Computed values

formula  symmetry  functional  result
scheelite-type HfSiO4  -  r2SCAN  energy gain upon hole self-trapping 0.48 eV; self-trapped hole (STH) level above Ev 1.55 eV
LaDyO2Cl2  P4mm  r²SCAN+rVV10  energy gain upon hole self-trapping 0.56 eV; self-trapped hole (STH) level above Ev 1.57 eV; energy barrier for small-polaron hopping of holes 0.21 eV
LiBO2  I-42d  r2SCAN  energy gain upon hole self-trapping 0.89 eV; self-trapped hole (STH) level above Ev 2.55 eV
V3Ca5O13  P-6, #174  r2SCAN  energy gain upon hole self-trapping 1.28 eV; self-trapped hole (STH) level above Ev 2.35 eV
Sr3TeO6  P2_1/c, #14  r2SCAN  energy gain upon hole self-trapping 0.75 eV; self-trapped hole (STH) level above Ev 2.11 eV
Ta2BaO6  P-31m, #162  r2SCAN  energy gain upon hole self-trapping 0.78 eV; self-trapped hole (STH) level above Ev 2.51 eV
Ba2TiO5  P2_12_12_1, #19  r2SCAN  energy gain upon hole self-trapping 1.13 eV; self-trapped hole (STH) level above Ev 2.43 eV
Al5H6C3(PO4)5  P2_1, #4  r2SCAN  energy gain upon hole self-trapping 0.71 eV; self-trapped hole (STH) level above Ev 2.18 eV
CdCaRb2F6  Pmc2_1, #26  r2SCAN  energy gain upon hole self-trapping 0.77 eV; self-trapped hole (STH) level above Ev 2.01 eV; energy barrier for small-polaron hopping of holes 0.09 eV
TlHfO5As  Pna2_1, #33  r2SCAN  energy gain upon hole self-trapping 1.11 eV; self-trapped hole (STH) level above Ev 2.66 eV
Bi4Si3O12  I-43d, #220  r2SCAN  energy gain upon hole self-trapping 0.26 eV; self-trapped hole (STH) level above Ev 0.82 eV
GaLiO2  I4_1/amd, #141  r2SCAN  energy gain upon hole self-trapping 0.50 eV; self-trapped hole (STH) level above Ev 1.63 eV